Formula  Space group  System  Method  Remark  Result
amorphous indium gallium zinc oxide (In:Ga:Zn = 2:3:1 in atomic ratio) with interstitial oxygen  -  at a site where it rests at charge 0 as a peroxide ion, with O bonded to Ga at 2.09 Å, In at 2.26 Å, In at 2.42 Å, and O bonded to In at 2.18 Å, In at 2.28 Å  hybrid DFT (HSE06)  a learned potential made the glass; not checked against measurements, and a related check on crystals missed; the RPA puts such levels lower in energy; one site in one model; includes a lasting rearrangement of the glass  transition level below conduction band (0/-2) 1.22 eV
vacant O site in amorphous In–Ga–Zn oxide (In:Ga:Zn = 1:2:1)  -  171-atom sample no. 8  DFT (r2SCAN)  a learned potential made the glass; not checked against measurements; the RPA puts such levels lower in energy  transition level below conduction band (+2/0, between each charge's most stable site) -0.15 eV
amorphous indium silicon zinc oxide (In:Si:Zn = 3:1:2 in atomic ratio) with interstitial hydrogen  -  145-atom sample no. 6  HISS  a learned potential made the glass; not checked against measurements  transition level below conduction band (+1/-1, between each charge's most stable site, counting only the hydride at -1) -0.32 eV; transition level below conduction band (+1/-1, between each charge's most stable site) 0.04 eV
alpha-tin monoxide  P4/nmm, tetragonal  Mg interstitial (Mg$_{\mathrm{i}}$)  hybrid DFT (HSE06)  an unsure finite-size correction; a lower state may be missing; a less sure level; a charge may not be stable; this method missed its lab check  transition level below conduction band (+2/+1) 0.10 eV; transition level below conduction band (+1/0) 0.03 eV
hydrogen interstitial (H_i) in amorphous In-Ga oxide with In:Ga = 1:2  -  180-atom sample no. 7  HSE06 (relaxed in HSE06)  a learned potential made the glass; not checked against measurements; the RPA puts such levels lower in energy  transition level below conduction band (+1/-1, between each charge's most stable site, counting only the hydride at -1) -0.73 eV; transition level below conduction band (+1/-1, between each charge's most stable site) -0.53 eV
O-site vacancy in 5:1 Ga:Zn amorphous oxide (cation atomic ratio)  -  174-atom sample no. 4  HISS  a learned potential made the glass; not checked against measurements  transition level below conduction band (+2/0, between each charge's most stable site) 0.84 eV
molybdenite (molybdenum disulfide)  P6$_{3}$/mmc, hexagonal  Mg at the Mo position (Mg$_{\mathrm{Mo}}$)  hybrid DFT (HSE06)  the carriers may be the host's own  transition level below conduction band (-1/-2) 0.47 eV
hydrogen interstitial (H_i) in amorphous In-Sn oxide with In:Sn = 9:1  -  mean over samples  DD-PBE0  a learned potential made the glass; not checked against measurements  transition level below conduction band (+1/-1, between each charge's most stable site, counting only the hydride at -1) -1.20 eV
N on O's site in amorphous InGaZnO4 of low density (4.75 g/cm³)  -  at an O site originally bonded to Ga at 1.84 Å, In at 2.04 Å, In at 2.11 Å  hybrid DFT (HSE06)  a learned potential made the glass; not checked against measurements, and a related check on crystals missed; a single hole may be bound too weakly; one site in one model  transition level below conduction band (+1/0) 0.48 eV; transition level above valence band (+1/0) 2.04 eV
F on O's site in amorphous In-Zn oxide (In:Zn = 1:2)  -  at an O site originally bonded to Zn at 1.96 Å, Zn at 2.03 Å, In at 2.06 Å, In at 2.46 Å  HISS  a learned potential made the glass; not checked against measurements; one site in one model; one of its charges may have a lower form  transition level below conduction band (+1/-1) -0.66 eV
amorphous indium tin zinc oxide (In:Sn:Zn = 4:1:1 in atomic ratio) with interstitial hydrogen  -  150-atom sample no. 4  hybrid DFT (HSE06)  a learned potential made the glass; not checked against measurements; the RPA puts such levels lower in energy  transition level below conduction band (+1/-1, between each charge's most stable site, counting only the hydride at -1) -1.37 eV
amorphous indium hafnium zinc oxide (In:Hf:Zn = 3:1:2 in atomic ratio) with interstitial hydrogen  -  mean over samples  HSE06 (relaxed in HSE06)  a learned potential made the glass; not checked against measurements; the RPA puts such levels lower in energy  transition level below conduction band (+1/-1, between each charge's most stable site, counting only the hydride at -1) -0.59 eV
interstitial O in amorphous In-Ga-Zn oxide (In:Ga:Zn = 1:3:6)  -  at a site where it rests at charge 0 as a peroxide ion, with O bonded to Zn at 1.92 Å, Zn at 1.95 Å, Zn at 2.24 Å, and O bonded to Zn at 1.98 Å, Zn at 2.10 Å  HSE06 (relaxed in HSE06)  a learned potential made the glass; not checked against measurements, and a related check on crystals missed; the RPA puts such levels lower in energy; one site in one model; includes a lasting rearrangement of the glass  transition level below conduction band (0/-2) 1.45 eV
amorphous indium gallium zinc oxide (In:Ga:Zn = 4:1:1 in atomic ratio) with interstitial oxygen  -  at a site where it rests at charge 0 as a peroxide ion, with O bonded to Zn at 2.08 Å, In at 2.16 Å, and O bonded to In at 2.18 Å, In at 2.31 Å, Zn at 2.36 Å  HISS  a learned potential made the glass; not checked against measurements, and a related check on crystals missed; a single hole may be bound too weakly; one site in one model  transition level below conduction band (-1/-2) 1.53 eV; transition level above valence band (-1/-2) 1.57 eV
interstitial molecular O$_{2}$ in amorphous indium gallium oxide (In:Ga = 1:5)  -  at a site beside a void where it rests at charge 0 as a triplet O2 molecule, with O bonded to In at 2.55 Å, and O bonded to no metal  DD-PBE0  a learned potential made the glass; not checked against measurements, and a related check on crystals missed; one site in one model; includes a lasting rearrangement of the glass  transition level below conduction band (0/-2) 1.45 eV; transition level below conduction band (0/-1) 1.64 eV
rutile germanium dioxide  P4$_{2}$/mnm, tetragonal  Si at the O position (Si$_{\mathrm{O}}$)  r2SCAN with HSE06 band edges  an unsure finite-size correction; the host's gap may be too narrow; the carriers probably lie mostly on the host's atoms  transition level below conduction band (+4/+2) 1.26 eV